Calculated properties

We ran rev-vdW-DF2 on HCHO* → HCO* + H* on the Si-terminated tetragonal MoSi2(112) surface (remark: this method missed its lab check) and found that its ETS − EIS, with the adsorbed reactant as initial state is 1.14 eV and its ETS relative to the gas-phase reactant is -0.65 eV.

When CHCCHCCCH* dissociation to CHCCCHCC* + H* at the (10-11) surface of ruthenium is calculated with harmonic transition-state theory on optB88-vdW//rev-vdW-DF2 (remark: the same calculation in rev-vdW-DF2 missed its lab check on barriers), the log10 kf(200 °C) in s⁻¹ is 5.3, the log10 kf(300 °C) in s⁻¹ is 6.7, the log10 kf(400 °C) in s⁻¹ is 7.7 and the log10 kb (s⁻¹ per site, unit coverages) at 300 °C is 5.5.

When the band of the bend of SiH bonded to two Ge and Si (2 modes per cell) at the reacting site after the step Si-H* + Hf(NMe2)4 → Si-Hf(NMe2)3* + HNMe2 on Si0.5Ge0.5(100)-(2×1), with one H on each dimer atom (1.2 nm² cell) is calculated with DFT (PBEsol) (remark: one random arrangement of the alloy; the product may have lower forms), the intensity-weighted average harmonic wavenumber is 588 cm^-1.

When gaseous Mo(CO)2(NH3) (name: amminedicarbonylmolybdenum) is calculated with binary-encounter-Bethe (BEB) theory on Hartree-Fock orbitals with an ωB97M-V threshold (remark: not checked against measurements; Hartree-Fock's electronic state may differ from DFT's; a ground state's spin is unsure), the total cross section for ionization by electron impact at 8 eV is 0.942 Å², the total cross section for ionization by electron impact at 10 eV is 2.44 Å², the total cross section for ionization by electron impact at 12 eV is 3.70 Å², the total cross section for ionization by electron impact at 15 eV is 5.20 Å², the total cross section for ionization by electron impact at 20 eV is 8.15 Å² and the total cross section for ionization by electron impact at 30 eV is 12.5 Å².

We ran r2SCAN with spin–orbit coupling + Boltzmann transport with a constant relaxation time on Pd2Ga (Pnma) (r2SCAN-optimized geometry with lattice parameters b < a < c) (remark: the same calculation in r2SCAN missed its lab check on Hall coefficients for a constant mean free path) and found that its weak-field ordinary Hall coefficient at 295 K with the magnetic field along the a axis is 1.89 ×10⁻¹⁰ m³/C, its ordinary RH (B ∥ b, B → 0, 295 K) is 0.471 ×10⁻¹⁰ m³/C, its ordinary Hall coefficient R0 in the low-field limit (T = 295 K, H ∥ c, negative for electrons) is 3.03 ×10⁻¹⁰ m³/C and its ordinary Hall effect (OHE) coefficient averaged over orientations at 295 K (weak field, negative for electrons) is 1.80 ×10⁻¹⁰ m³/C.

When dissociative ionization of gaseous MoSF into MoF + S⁺ + 2 e⁻ by electron impact is calculated with r2SCAN-D4//ωB97X-D3(BJ) (remark: not checked against measurements), the thermodynamic energy threshold E_thr at 0 K is 15.05 eV.

We ran r2SCAN meta-GGA on an O atom (bonded to 2 In and 1 Ga; 2.69 Å from the defect) at an O vacancy (charge +2; the missing O was bonded to 2 In, 1 Ga and 1 Zn; nearest metals Zn at 2.5 Å, In at 2.8 Å, Ga at 2.8 Å, In at 3.3 Å and In at 3.5 Å) in amorphous In-Ga-Zn-O (In:Ga:Zn = 3:2:1) (remark: not checked against measurements; a learned potential made the glass; includes a lasting rearrangement of the glass; without the cell's charged background, about 0.2 eV higher per unit of positive charge; with the core hole its sign may differ) and found that its initial-state O 1s core-level binding energy shift relative to the O average in the defect-free film is 0.14 eV and its initial-state oxygen 1s core-electron binding energy minus that of the same atom without the defect is -0.20 eV.

When gaseous Nb(NMe2)2⁻ (triplet, anion of: bis(dimethylamido)niobium) is calculated with ωB97M-V//ωB97X-D3(BJ) (remark: the singlet is spin-contaminated, so the true gap is probably about twice this), the S–T gap E_singlet − E_triplet (without ZPVE) is 0.38 eV.

We ran LC-ωPBE-D3(BJ)/SMD//B3LYP-D4 on Si-N bond breaking by OH⁻(aq) in SiCN modeled as a Si(CH3)(OH)2-NHSiH3 cluster (3 additional explicit water molecules, 1 M etchant, associative pathway, not the lowest path found) (remark: this method missed its lab check; ωB97M-V's Si-N barriers are far below those from measured etch rates) and found that its Gibbs free energy of activation ΔG‡ at 25 °C for the greatest climb from the reactants or any previously reached minimum is 72.4 kJ/mol.

When an O atom (bonded to 1 In and 3 Zn; 2.71 Å from the defect) at interstitial H (charge +1; as a hydroxyl; nearest metals Zn at 2.5 Å, In at 2.7 Å, Zn at 2.7 Å, In at 2.8 Å and Zn at 2.8 Å) in amorphous In-Ga-Zn-O (In:Ga:Zn = 3:1:1) is calculated with r2SCAN meta-GGA (remark: not checked against measurements; a learned potential made the glass; without the cell's charged background, about 0.2 eV higher per unit of positive charge; with the core hole its sign may differ), the initial-state O 1s core-level binding energy shift relative to the O average in the defect-free film is 0.14 eV and the initial-state oxygen 1s core-electron binding energy minus that of the same atom without the defect is -0.09 eV.

We ran r2SCAN meta-GGA on tetragonal Hf0.5Zr0.5O2:Ge (P42/nmc, Ge at 6.25% of cations) (epitaxial constraint: polar phase (001), biaxial strain -3%, orientation of lowest energy for this phase, 1 SQS, Hf15Zr15Ge2O64) (remark: the same calculation in r2SCAN+rVV10 missed its lab check; the tetragonal cell is distorted, and is tetragonal only on average) and found that its direction-averaged clamped-strain static permittivity is 26.1, its through-thickness static dielectric constant κ at constant strain, for a film with its fourfold axis along the normal is 18.6, its lowest eigenvalue of the clamped static dielectric tensor is 18.5, its intermediate principal value of the clamped static dielectric tensor is 27.9 and its maximum principal static dielectric constant, strain-clamped is 32.0.

We ran LDA on r2SCAN+rVV10 geometries on a short-circuited Rh(110)/Hf0.5Zr0.5O2(001)/Rh(110) capacitor with a polar Pca2_1 film (8 cation planes thick, ordered alloy, fcc Rh strained to fit the film, abrupt single-domain model, polarization counted from cubic fluorite, polarized from bottom to top, with one O vacancy in the outermost layer at the bottom interface, one per 79 Å², neutral cell) (remark: not checked against measurements) and found that its ΔE_vac (ref. O2, 0 K, uncorrected) is 3.60 eV.